compound	case	theory	remark	segregation energy at the most stable site, relative to the most stable site in bulk Ir (negative = bound) [eV]
P in the Σ = 5 (210) symmetric tilt boundary of fcc Ir, tilt axis [001]	1.21 solute atoms/nm²	DFT (PBEsol)	the same calculation in r2SCAN missed its lab check	-2.13